Simulation summary

At the HSE06 + spin-orbit coupling level, electrons in cubic LiMgAuSn (#216) shows a Seebeck coefficient at 900 K and a carrier concentration of 1e+18 cm⁻³ of -1 μV/K, a Seebeck coefficient at 900 K and a carrier concentration of 1e+19 cm⁻³ of -1 μV/K, a Seebeck coefficient at 900 K and a carrier concentration of 1e+20 cm⁻³ of -2 μV/K and a Seebeck coefficient at 900 K and a carrier concentration of 1e+21 cm⁻³ of -6 μV/K. At the r2SCAN + spin-orbit coupling level, electrons in gamma-Li2BeSiO4 shows a highest power factor normalised by the relaxation time at room temperature of 3.1 ×10¹⁰ W/(m K² s), a highest power factor normalised by the relaxation time at 600 K of 8.7 ×10¹⁰ W/(m K² s) and a highest power factor normalised by the relaxation time at 900 K of 16 ×10¹⁰ W/(m K² s). According to r2SCAN and r2SCAN+rVV10, orthorhombic Cs2MoS4 (#62) has an ε(0) of 6.5. At the r2SCAN+rVV10 level, tetragonal InBi (#129) shows an rms displacement of In along c at 298 K of 0.159 angstrom, a root-mean-square displacement of indium perpendicular to the c axis at 298 K of 0.137 angstrom, an rms displacement of Bi along c at 298 K of 0.133 angstrom and a root-mean-square displacement of bismuth perpendicular to the c axis at 298 K of 0.148 angstrom.